Simulation summary

orthorhombic SnCuBa (Imm2, #44) | r²SCAN+SOC | density of states within about 0.2 eV of the Fermi energy 0.290 states/eV per atom
rhombohedral V2TaC2 (R-3m, #166) | RPA@r²SCAN | formation energy per atom -0.58 eV/atom